DFT results

formula, space group, method, computed band-gap energy [eV]
Sr3MnN3, Cmcm, HSE06 hybrid DFT, 1.39
NaRaTiNbO6, F-43m, HSE06 hybrid DFT, 3.02
Bi4(BO3)4(O2), P-1, HSE06 hybrid DFT, 1.60
LiEuBO3, C2/m, HSE06 hybrid DFT, 1.97
Rb3MnSc2S6, C2/m, HSE06 hybrid DFT, 1.42
Rb2MgNp2S6, C2/m, HSE06 hybrid DFT, 2.58
BaPtCl6, C2/c, r²SCAN+rVV10, 2.02
GdMg2Ni9, R-3m, r2SCAN meta-GGA, 0.00